Computed values

With HSE06 hybrid DFT, we obtain for Al2Te2Se (space group Cc) a calculated bandgap of 2.9 eV. With r2SCAN+rVV10, we obtain for IrCuSn2 (space group P-3m1) a calculated bandgap of 0.0 eV. Calculations on MoSb2O8 (space group P21) with HSE06 hybrid DFT yield a calculated bandgap of 2.9 eV. With HSEsol, we obtain for silver orthovanadate (space group C2/c) a calculated bandgap of 2.1 eV. With HSE06 hybrid DFT, we obtain for B1 Cs3 S3 (space group P2$_1$/c) a calculated bandgap of 3.6 eV. With r2SCAN+rVV10, we obtain for Ge1 S2 Se2 Sr2 (space group Ama2) a calculated bandgap of 2.6 eV. With HSE06 hybrid DFT, we obtain for Cu1 O6 Pr2 Ta1 (space group P2$_1$/c) (remark: 4f levels left out) a calculated bandgap of 3.0 eV. Experimentally, Na1 Sb1 Se2 (Fm-3m) has a band gap of 1.3 eV (298 K, approximate). With DD-r2SCANH with spin-orbit coupling, we obtain for Na1 Sb1 Se2 (space group R$\bar{3}$m) a calculated bandgap of 1.2 eV.